DFT results

HSE run on Ag3P7Sn [P21/m], (001) surface, terminated by 3 Ag, with 3 P beneath, from the bulk band edges finished: ionization potential = 4.86 eV
r²SCAN run on Co2MgS4 [Fd-3m], (111) surface, terminated by a half layer of Co, with Mg beneath, from the bulk band edges finished: ionization potential = 4.40 eV
r²SCAN run on Hf2Ru3Sb2 [R3m], (01-15) surface, Ru-terminated, with Hf and Ru beneath, from the bulk band edges finished: ionization potential = 3.89 eV
r²SCAN run on Cu3Er2RbS5 [Cmcm], (001) surface, RbCuS-terminated, with S beneath, from the bulk band edges (remark: 4f levels left out) finished: ionization potential = 3.84 eV
HSE run on CoF6Pt [R-3], (0001) surface, terminated by a half layer of Co, with 3 F beneath, from the bulk band edges finished: ionization potential = 10.00 eV
r²SCAN run on Mg6O8Ti [Fm-3m], (100) surface, Mg2TiO4-terminated, with O beneath, from the bulk band edges finished: ionization potential = 6.07 eV
HSE run on LiO2Pr [P21/c], (001) surface, O-terminated, with LiPrO beneath, from the bulk band edges (remark: 4f levels left out) finished: ionization potential = 6.33 eV
r²SCAN run on BeO [P63/m], (10-11) surface, BeO-terminated, with BeO and BeO beneath, from the bulk band edges finished: ionization potential = 7.70 eV
r²SCAN run on MgAgAs-type AuScSn, (311) surface, terminated by a half layer of Au, with Sc beneath, from the bulk band edges finished: ionization potential = 3.41 eV
r²SCAN run on Na2S2Zn [Ibam], (110) surface, Na-terminated, with S beneath, from the bulk band edges finished: ionization potential = 4.09 eV
HSE run on SnGeTe2 [Pnma], (100) surface, ending in 2 Te over Sn, from the bulk band edges finished: ionization potential = 4.72 eV
r²SCAN run on barite-type BaCrO4, (100) surface, BaO-terminated, with O beneath, from the bulk band edges finished: ionization potential = 6.08 eV